Calculations on a surface Hf atom (bonded to 6 O, and to O of the adsorbate; 1.6 Å below the adsorbate-free surface's top heavy atom) beside the adsorbed product of the step O-H* + O-AlMe(OiPr)* → (O)2Al(OiPr)* + CH4 (earlier: AlMe2(OiPr) monomer binds at O-H and loses Me as CH4) on hydroxylated monoclinic HfO2(-111), with 2.3 terminal OH and 2.3 bridging OH per nm² (coverage 0.76 per nm²) with PBEsol ΔSCF on r2SCAN+rVV10 geometries (remark: its lab check passed, but had no case like this; its calibration, in a metal, may not carry over; the product may have lower forms; less sure for a transition metal in a compound) yield a BE(Hf 4f7/2) relative to E_vac of the surface prior to adsorption (single-line experimental calibration) of 21.20 eV. With r2SCAN+rVV10 on rescaled rev-vdW-DF2 geometries, we obtain for a layer of atomic N on the Si-terminated tetragonal WSi2(112) surface (4.8 N atoms/nm²) (remark: the same calculation in rev-vdW-DF2 missed its lab check on pure metals) a mean E_ads per N from NH3(g) with release of 3/2 H2(g), negative for exothermic adsorption of 0.03 eV.